Computed values

K6Li2MnMo6O24·12H2O (space group R-3m); r2SCAN+U+rVV10; density ρ 2.93 g cm⁻³; decomposition energy (negative if stable) 6 meV per atom
Ga2Sr3O6(0 0 1) slab (space group P21/c); DFT-r2SCAN; surface energy per unit area 0.64 J m⁻²
Sr2IrNbO6 (space group C2/m); DFT-r2SCAN; formation enthalpy -2.62 eV/atom
La2O3 (space group R-3); DFT-r2SCAN; density ρ 5.86 g cm⁻³; cohesive energy of the solid 6.93 eV/atom [observed: La2O3 (P-3m1): density 6.51 g/cm³ (approximate), cohesive energy 7.052 eV per atom (heats of formation)]
RuCo3La2Ge4 (space group P-4m2); DFT-r2SCAN; mean atomic volume 17.7 Å3/atom
OsGa3 (space group P42/mnm); DFT-HSE06; computed Eg (direct) 1.48 eV; computed band gap with SOC 1.14 eV
RbBr4 (space group P1); r2SCAN+rVV10; mean atomic volume 35.9 Å3/atom
Ti8O13 (space group R-3); r2SCAN+U; computed band gap Eg 1.05 eV